{"compound": "A15 PdV3", "system": "Nb-on-vanadium substitution (Nb_{V}), 1 out of 24", "method": "r²SCAN", "lattice constant a [Å]": 4.800, "mean distance from the doped site to its 14 nearest neighbours [Å]": 2.828, "change in volume per atom [%]": 1.189}
{"compound": "PdCoTiZr", "system": "thin film exposing the (110) face, with a thickness of about 8 Å, orientation given in the ordered crystal's own axes", "method": "PBEsol", "lattice constant a [Å]": 4.171, "lattice constant b [Å]": 6.974, "mean distance to the nearest neighbour [Å]": 2.505, "height between the outermost atoms [Å]": 6.406}
{"compound": "CaSr3F8", "space_group": "I4/mmm", "system": "Ag-on-Ca substitution (AgCa), 1 out of 4", "method": "r²SCAN", "lattice constant a [Å]": 5.704, "lattice constant c [Å]": 11.41, "mean distance from the doped site to its 8 nearest neighbours [Å]": 2.412, "change in volume per atom [%]": -0.040}
{"compound": "AuK2Br4", "space_group": "P4/mmm", "system": "Ca-on-K substitution (CaK), 1 out of 8", "method": "r²SCAN", "lattice constant a [Å]": 7.495, "lattice constant c [Å]": 4.182, "mean distance from the doped site to its 8 nearest neighbours [Å]": 3.120, "change in volume per atom [%]": -2.226}
{"compound": "1T-NbS2", "system": "O-on-S substitution (OS), 1 out of 18", "method": "r2SCAN+D3(BJ)", "lattice constant a [Å]": 3.349, "lattice constant c [Å]": 5.905, "mean distance from the doped site to its 3 nearest neighbours [Å]": 2.094, "change in volume per atom [%]": -0.796}
{"compound": "L12 Fe3Ga", "space_group": "Pm-3m", "system": "Pt substituting for Fe, 8.33% Pt", "method": "r²SCAN", "lattice constant a [Å]": 3.680, "mean distance from the doped site to its 12 nearest neighbours [Å]": 2.642, "change in volume per atom [%]": 3.265}
{"compound": "scheelite-type BaWO4", "space_group": "I41/a", "system": "Bi substituting for Ba, 1 in 4", "method": "PBEsol", "lattice constant a [Å]": 5.614, "lattice constant c [Å]": 12.29, "mean distance from the doped site to its 8 nearest neighbours [Å]": 2.675, "change in volume per atom [%]": -1.905}
{"compound": "Ga3Au4MgCa2", "space_group": "P-4m2", "method": "r²SCAN", "lattice constant a [Å]": 4.350, "lattice constant c [Å]": 10.94}
{"compound": "V2Mo2S3Se5", "space_group": "Pm", "system": "Cr-on-Mo substitution (Cr_{Mo}) (next to 4 S and 2 Se), 1 out of 4", "method": "r2SCAN+rVV10", "lattice constant a [Å]": 5.658, "lattice constant b [Å]": 3.258, "lattice constant c [Å]": 12.60, "mean distance from the doped site to its 6 nearest neighbours [Å]": 2.408, "change in volume per atom [%]": 0.300}
{"compound": "Sb4S3Se3", "space_group": "P21/m", "method": "r2SCAN+D3(BJ)", "lattice constant a [Å]": 11.31, "lattice constant b [Å]": 3.903, "lattice constant c [Å]": 11.70}
{"compound": "Ag4CuIn", "space_group": "P4/mmm", "method": "r²SCAN", "lattice constant a [Å]": 3.010, "lattice constant c [Å]": 11.40, "density [g/cm³]": 9.801, "mean distance to the nearest neighbour [Å]": 2.797, "shortest distance between two atoms [Å]": 2.660}
{"compound": "HgBa2S3", "space_group": "Pnma", "system": "P-on-S substitution (PS) (site 3 of 3), x_P = 4.17%", "method": "r²SCAN", "lattice constant a [Å]": 8.983, "lattice constant b [Å]": 4.390, "lattice constant c [Å]": 17.39, "mean distance from the doped site to its nearest neighbour [Å]": 2.460, "change in volume per atom [%]": 0.333}
{"compound": "Zn2Ca", "space_group": "P63/mmc", "system": "Ga-on-Zn substitution (GaZn) (6-fold site), 1 out of 24", "method": "r²SCAN", "lattice constant a [Å]": 5.550, "lattice constant c [Å]": 8.764, "mean distance from the doped site to its 6 nearest neighbours [Å]": 2.734, "change in volume per atom [%]": 0.010}
{"compound": "3R-InSe", "system": "Li-on-In substitution (LiIn) (site 1 of 2), x_Li = 7.14%", "method": "rVV10", "lattice constant a [Å]": 4.144, "lattice constant c [Å]": 24.55, "mean distance from the doped site to its 4 nearest neighbours [Å]": 2.663, "change in volume per atom [%]": -0.729}
{"compound": "Zn8Ru3Y3", "space_group": "C2/m", "method": "r²SCAN", "lattice constant a [Å]": 13.26, "lattice constant b [Å]": 8.994, "lattice constant c [Å]": 4.256}
{"compound": "HgCd4Mg2Se7", "space_group": "R3m", "method": "r²SCAN", "lattice constant a [Å]": 4.307, "lattice constant c [Å]": 73.77}
{"compound": "RhTi2", "space_group": "I4/mmm", "system": "Sb-on-Ti substitution (SbTi), x_Sb = 5.56%", "method": "r²SCAN", "lattice constant a [Å]": 3.052, "lattice constant c [Å]": 9.922, "mean distance from the doped site to its 14 nearest neighbours [Å]": 2.938, "change in volume per atom [%]": 1.045}
{"compound": "Be4B", "space_group": "P4/nmm", "system": "Zn-on-Be substitution (ZnBe) (11-fold site), x_Zn = 2.5%", "method": "r²SCAN", "lattice constant a [Å]": 3.366, "lattice constant c [Å]": 7.054, "mean distance from the doped site to its 11 nearest neighbours [Å]": 2.275, "change in volume per atom [%]": 1.750}
{"compound": "Ag6Pd2Pt", "space_group": "C2/m", "system": "Au-on-Ag substitution (AuAg) (next to 8 Ag, 1 Pd and 3 Pt), x_Au = 16.7%", "method": "r²SCAN", "lattice constant a [Å]": 8.964, "lattice constant b [Å]": 4.051, "lattice constant c [Å]": 8.570, "mean distance from the doped site to its 12 nearest neighbours [Å]": 2.865, "change in volume per atom [%]": 0.256}
{"compound": "Zn2Hg2SeTe3", "space_group": "Pm", "system": "Cl-on-Se substitution (ClSe) (site 1 of 2), 1 out of 4", "method": "r²SCAN", "lattice constant a [Å]": 7.608, "lattice constant b [Å]": 4.425, "lattice constant c [Å]": 14.74, "mean distance from the doped site to its 4 nearest neighbours [Å]": 3.086, "change in volume per atom [%]": 1.218}
{"compound": "CoMo15", "space_group": "Pm-3m", "method": "r²SCAN", "lattice constant a [Å]": 6.278}
{"compound": "FeIr3", "space_group": "Pm-3m", "system": "Al substituting for Fe, 1 in 8", "method": "r²SCAN", "lattice constant a [Å]": 3.812, "mean distance from the doped site to its 12 nearest neighbours [Å]": 2.710, "change in volume per atom [%]": 0.086}
{"compound": "Ag2MgBa2", "space_group": "P4/mbm", "system": "Ca-on-Mg substitution (CaMg), 1 out of 6", "method": "r²SCAN", "lattice constant a [Å]": 8.619, "lattice constant c [Å]": 4.611, "mean distance from the doped site to its 4 nearest neighbours [Å]": 3.411, "change in volume per atom [%]": 1.496}
{"compound": "IrNb8", "space_group": "Fmmm", "method": "r²SCAN", "lattice constant a [Å]": 4.613, "lattice constant b [Å]": 9.827, "lattice constant c [Å]": 13.83}
{"compound": "Al3Co3Ta2", "space_group": "P-4m2", "system": "Ga-on-Co substitution (GaCo) (next to 4 Al, 4 Co and 4 Ta), 1 out of 12", "method": "PBEsol", "remark": "doubtful", "lattice constant a [Å]": 3.774, "lattice constant c [Å]": 7.660, "mean distance from the doped site to its 12 nearest neighbours [Å]": 2.721, "change in volume per atom [%]": 1.434}
{"compound": "Hf2Ba3O7", "space_group": "I4/mmm", "method": "r²SCAN", "lattice constant a [Å]": 4.161, "lattice constant c [Å]": 21.78}
{"compound": "MnNi6Ga", "space_group": "P4/mmm", "system": "Cu substituting for Ni (next to 4 Mn and 8 Ni), 1 in 24", "method": "r²SCAN", "lattice constant a [Å]": 3.566, "lattice constant c [Å]": 7.018, "mean distance from the doped site to its 12 nearest neighbours [Å]": 2.524, "change in volume per atom [%]": 0.322}
{"compound": "Bi2O2Te", "space_group": "I4/mmm", "system": "In-on-Bi substitution (InBi), 1 out of 10", "method": "r²SCAN", "lattice constant a [Å]": 3.967, "lattice constant c [Å]": 12.74, "mean distance from the doped site to its 4 nearest neighbours [Å]": 2.265, "change in volume per atom [%]": -1.411}
{"compound": "Ba3Al2O6", "space_group": "I4/mmm", "method": "r²SCAN", "lattice constant a [Å]": 3.863, "lattice constant c [Å]": 21.78, "density [g/cm³]": 5.742, "mean distance to the nearest neighbour [Å]": 2.112, "mean distance from Al to its 5 nearest neighbours [Å]": 1.932}
{"compound": "ZrSiO4", "space_group": "I41/amd", "system": "Zn substituting for Zr, 1 in 6", "method": "r²SCAN", "lattice constant a [Å]": 6.599, "lattice constant c [Å]": 6.034, "mean distance from the doped site to its 8 nearest neighbours [Å]": 2.262, "change in volume per atom [%]": -0.096}
{"compound": "ScTlO2", "space_group": "Ima2", "method": "HSE06", "lattice constant a [Å]": 6.152, "lattice constant b [Å]": 8.461, "lattice constant c [Å]": 5.628, "density [g/cm³]": 6.379, "mean distance to the nearest neighbour [Å]": 2.133, "mean distance from Tl to its 3 nearest neighbours [Å]": 2.626}
{"compound": "Zn3BeSe4", "space_group": "I-42m", "system": "Ga-on-Be substitution (GaBe), 1 out of 4", "method": "r²SCAN", "lattice constant a [Å]": 5.602, "lattice constant c [Å]": 11.18, "mean distance from the doped site to its 4 nearest neighbours [Å]": 2.535, "change in volume per atom [%]": 3.200}